Calculated properties

formula & symmetry & method & density of states within about 0.4 eV of the Fermi level [states/eV per atom] \\
\hline
Au$_3$Cu$_5$Sn$_8$ & #156 & HISS & 0.274 \\